Computed values

According to r2SCAN meta-GGA, YMgCu in C2/m has a PDOS(E$_{F}$) of yttrium 4d orbitals per eV per atom of Y of 1.24 and a PDOS(E$_{F}$) of copper 3d orbitals per eV per atom of Cu of 0.080.